Computed values

Q: What does LAK on r2SCAN geometries give for an H atom (neighbours In at 1.97 Å (which has 4 O), In at 1.98 Å (5 O), In at 2.40 Å (4 O); nearest O at 2.43 and 2.50 Å) at an O vacancy holding one H (charge 0; as H on metal; the missing O was bonded to 3 In and 1 Zn; nearest metals In at 1.8 Å, Zn at 2.2 Å, In at 2.5 Å, In at 2.7 Å and In at 2.8 Å) in a-InGaZnO4 (low density, 5.53 g/cc) (remark: a learned potential made the glass; it may ionize in a larger cell; this form is never the stable one in HSE06)?
A: The site-projected s spin magnetisation (PAW sphere) is 0.015 electrons.